First-principles data

When Y2ScInN4 in I-4m2 is calculated with DFT (PBEsol), the lattice constant a is 4.740 Å and the lattice parameter c is 9.373 Å. When ordered HgSe<sub>0.5</sub>Te<sub>0.5</sub> in R3m, #160 is calculated with r2SCAN meta-GGA, the lattice constant a is 4.521 Å, the lattice parameter c is 22.11 Å, the D<sub>calc</sub> is 7.736 g/cc, the mean NN distance is 2.722 Å and the shortest interatomic distance is 2.673 Å. When the lead tin telluride Pb<sub>4</sub>SnTe<sub>5</sub> in C2/m, #12 is calculated with DFT (PBEsol), the lattice constant a is 15.04 Å, the lattice constant b is 4.533 Å and the lattice parameter c is 11.11 Å. We ran r2SCAN meta-GGA on As at the Te position (As<sub>Te</sub>) in ZnTe (zinc telluride) in P6<sub>4</sub>22, #181 (16.7% As doping) and found that its lattice constant a is 4.238 Å, its lattice parameter c is 9.502 Å, its average bond length at the dopant site (4 nearest neighbors) is 2.481 Å and its ΔV/V (per-atom volumes) is -4.050 %.